Relaxed structures from a DFT study of the reaction Cu(hfac)(cod)* → Cu(cyclo[CCH2CH2CHCHCH2CH2CH])(hfac)* + H* on Al-terminated θ-CuAl2(001) precovered with 1.6 CH3CH(CH2)CH3 per nm²

They can include metastable forms and reference structures, such as a clean host or a free molecule. Learned potentials proposed many of the starting structures, and made any amorphous part.

A slab (Al80C12Cu30H27), relaxed in rev-vdW-DF2 with the first 60 atoms held:
149
Lattice="13.5152 0 0 0 13.5152 0 0 0 27.5" pbc="T T F"
Al 2.275 0.068 6
Al 5.474 0.428 6
Al 13.447 2.275 6
Al 3.131 2.635 6
Al 7.681 2.771 6
Al 10.88 3.131 6
Al 5.338 4.978 6
Al 8.537 5.338 6
Al 13.087 5.474 6
Al 2.771 5.834 6
Al 10.744 7.681 6
Al 0.428 8.041 6
Al 4.978 8.177 6
Al 8.177 8.537 6
Al 2.635 10.384 6
Al 5.834 10.744 6
Al 10.384 10.88 6
Al 0.068 11.24 6
Al 8.041 13.087 6
Al 11.24 13.447 6
Cu 0 0 7.218
Cu 9.461 1.352 7.218
Cu 5.406 2.703 7.218
Cu 1.352 4.055 7.218
Cu 10.812 5.406 7.218
Cu 6.758 6.758 7.218
Cu 2.703 8.109 7.218
Cu 12.164 9.461 7.218
Cu 8.109 10.812 7.218
Cu 4.055 12.164 7.218
Al 3.987 0.924 8.435
Al 7.186 1.284 8.435
Al 11.736 1.419 8.435
Al 1.419 1.779 8.435
Al 9.393 3.627 8.435
Al 12.591 3.987 8.435
Al 3.627 4.122 8.435
Al 6.826 4.482 8.435
Al 1.284 6.33 8.435
Al 4.482 6.69 8.435
Al 9.033 6.826 8.435
Al 12.232 7.186 8.435
Al 6.69 9.033 8.435
Al 9.889 9.393 8.435
Al 0.924 9.529 8.435
Al 4.122 9.889 8.435
Al 12.096 11.736 8.435
Al 1.779 12.096 8.435
Al 6.33 12.232 8.435
Al 9.529 12.591 8.435
Cu 0 0 9.653
Cu 9.461 1.352 9.653
Cu 5.406 2.703 9.653
Cu 1.352 4.055 9.653
Cu 10.812 5.406 9.653
Cu 6.758 6.758 9.653
Cu 2.703 8.109 9.653
Cu 12.164 9.461 9.653
Cu 8.109 10.812 9.653
Cu 4.055 12.164 9.653
Al 2.295 0.09 10.819
Al 5.504 0.404 10.764
Al 13.437 2.281 10.803
Al 10.895 3.121 10.814
Al 5.307 4.967 10.768
Al 8.514 5.308 10.801
Al 13.116 5.527 10.791
Al 2.792 5.811 10.767
Al 10.72 7.689 10.801
Al 4.968 8.208 10.836
Al 8.183 8.534 10.806
Al 2.615 10.375 10.778
Al 10.382 10.891 10.819
Al 0.092 11.206 10.801
Al 8.016 13.077 10.791
Al 11.228 13.427 10.815
Al 3.154 2.669 10.888
Al 7.666 2.758 10.85
Al 0.446 8.094 10.897
Al 5.843 10.778 10.886
Cu 9.444 1.358 12.135
Cu 5.396 2.705 12.134
Cu 1.406 4.033 12.148
Cu 10.802 5.397 12.118
Cu 6.721 6.756 12.117
Cu 12.177 9.457 12.137
Cu 8.08 10.823 12.142
Cu 4.075 12.148 12.127
Cu 0.008 13.488 12.122
Cu 2.689 8.096 12.153
Al 3.996 0.886 13.044
Al 7.09 1.03 12.991
Al 1.49 1.713 13.039
Al 4.378 6.382 12.971
Al 12.276 7.14 13.045
Al 1.723 11.845 12.992
Al 11.752 1.46 13.076
Al 9.297 3.66 13.067
Al 12.602 3.955 13.067
Al 6.796 4.49 13.101
Al 1.266 6.291 13.07
Al 9.016 6.859 13.073
Al 6.592 9.028 13.053
Al 9.868 9.346 13.078
Al 4.085 9.878 13.102
Al 12.034 11.745 13.069
Al 9.536 12.587 13.09
Al 0.837 9.276 13.532
Al 6.234 11.991 13.542
Al 3.576 3.839 13.613
H 4.067 13.275 15.444
C 0.482 9.263 15.519
C 6.379 11.683 15.534
C 3.625 3.309 15.578
H 3.09 8.355 15.626
H 13.117 9.931 15.605
H 2.931 2.458 15.697
H 4.64 2.885 15.713
H 1.864 5.563 15.671
H 6.968 10.754 15.652
H 4.404 6.047 15.857
H 0.145 8.269 15.868
H 2.087 10.651 15.928
H 4.427 10.857 15.917
H 7.023 12.499 15.918
C 1.617 9.771 16.418
C 5.108 11.597 16.387
H 1.178 4.132 16.48
C 4.369 12.934 16.451
C 1.941 4.923 16.571
C 2.685 8.693 16.597
C 3.345 4.33 16.693
C 4.413 5.423 16.768
H 5.011 0.201 16.889
H 5.421 4.987 16.862
H 2.248 7.811 17.092
H 3.452 12.864 17.059
H 3.527 9.042 17.212
H 1.684 5.549 17.439
H 4.248 6.091 17.628
H 3.379 3.78 17.655
H 0.351 11.044 17.665
H 5.905 10.11 17.778
C 1.092 10.238 17.78
C 5.425 11.101 17.803
H 0.602 9.405 18.311
H 6.119 11.796 18.304
H 1.908 10.613 18.42
H 4.516 11.027 18.421
